Ba3Ru2BiO9 (P-3m1), neutral Ru vacancy, 30-atom cell / DFT-r2SCAN / electronic density of states near the Fermi level (within about 0.4 eV) 0.559 states/eV per atom